First-principles data

GaAs, interstitial Ta atom (Ta_i), charge q = +1, electron spin 1, symmetry ≈ C_3v by r2SCAN on HSE06 geometries -> total arsenic spin population 0.53 electrons, total gallium spin population 0.25 electrons, total tantalum spin population 1.22 electrons
quartz (SiO2) in P3221, No. 154, Hf-As pair (HfSi–AsSi), spin-1/2 center with charge 0 and roughly C1 symmetry by HSE06 (remark: this charge is never the stable one) -> total arsenic spin population 0.43 electrons, total hafnium spin population 0.00 electrons, total oxygen spin population 0.55 electrons, total silicon spin population 0.02 electrons
bixbyite In2O3 in Ia-3, No. 206, substitutional As on the O site (AsO), spin-1/2 center with charge +2 and roughly C1 symmetry by DD-PBE0 on HSE06 geometries (remark: this charge is never the stable one) -> total arsenic spin population 0.59 electrons, total indium spin population 0.08 electrons, total oxygen spin population 0.32 electrons